DFT results

compound & symmetry & system & method & remark & result \\
\hline
monoclinic HfO2 & P2_1/c & complex of Hf-site In and O-site N, charge -1, spin 1/2, on the O site with 3 Hf at a mean 2.08 Å, about C1 symmetry, nucleus: O with 3 Hf at 2.04 to 2.14 Å, 2.81 Å from the atom with the most spin & r²SCAN on HSE06 geometries & this charge is never the stable one; in a test radical the isotropic part was over 25% off the all-electron value & isotropic ¹⁷O hyperfine coupling a -10.7 MHz; axial ¹⁷O hyperfine coupling b (A∥ = a + 2b) -5.84 MHz \\
reaction of HCl with Al(OH)2(H2O)–PH2 (model compound for AlP) that cleaves the Al–P linkage in aqueous solution & - & 3 further explicit waters, etchant at 1 mol/L, its parts already together, a path on which the metal first binds the new group & ωB97M-V/SMD//B3LYP-D4 & this method missed its lab check; includes the metal's uptake of water; the metal may hold too few waters & electronic energy of the product complex relative to the separated reactants -146.3 kJ/mol \\
HfF4(-111) & - & reaction Hf(C2H5)3* + F* + Zn(C2H5)2(g) → Hf(C2H5)4* + ZnF(C2H5)(g) at a top Hf atom (originally bonded to 6 F), 1.78 nm² cell & ωB97M-V//r²SCAN+rVV10 & not checked against measurements & reaction energy of the ligand's uptake 1.68 eV \\
H2SO4-promoted Si–N hydrolysis of the silicon nitride model cluster Si(NHSiH3)2(OH)-NHSiH3 in water & - & 3 further explicit waters, etchant at 1 mol/L, its parts already together, associative path & ωB97M-V/SMD//B3LYP-D4 & this method missed its lab check & Gibbs energy of the reactant complex relative to the separated reactants (25 °C) 10.2 kJ/mol \\
HfO2/SiO2 on Si(001) & - & added Sb atom (bonded to 1 O at 2.01 Å and 2 Si at 2.54 to 2.56 Å; 0.3 Å into the Si from the Si/SiO2 interface at the channel's upper face) at a Si dangling bond (backed by two Si and one O) with Sb in place of the Si (charge 0; 0.3 Å into the Si from the Si/SiO2 interface at the channel's upper face) in a stack & PBEsol ΔSCF on HSE06 geometries & atoms' shifts narrowly missed their lab check; one small model of the interface & difference of the Sb 3d binding energy from that of gaseous SbH3 (the solid's counted from the valence band maximum of Si, and the gas's from the vacuum level) -7.05 eV \\
ZrSiO4 & I4_1/amd & Si-site Cd & r²SCAN with HSE06 band edges & the host's gap may be too narrow & transition level above valence band (-1/-2) 2.17 eV; transition level below conduction band (-1/-2) 4.28 eV \\
short-circuited Mo(110)/Hf0.5Zr0.5O2(001)/Mo(110) capacitor with a polar Pca2_1 film & - & 8 cation planes thick, ordered alloy, bcc Mo strained to fit the film, abrupt single-domain model, polarization counted from cubic fluorite, with Ta in place of the metal of the electrode's first plane at its top interface, polarized away from the top interface & TASK on r²SCAN+rVV10 geometries & not checked against measurements & out-of-plane electric field in the film (negative if it opposes the polarization) 1.3 MV/cm \\
bare Rh(111) & - & band of the antisymmetric C-H stretch of CH3 bonded to Al (2 modes per cell) at the reacting site after the step AlMe3 → AlMe2* + Me*, 1.0 nm² cell & r²SCAN+rVV10 & such values missed their lab check in r2SCAN+rVV10; the product may have lower forms & harmonic wavenumber of the band's lowest mode 3088 cm-1; harmonic wavenumber of the band's highest mode 3096 cm-1 \\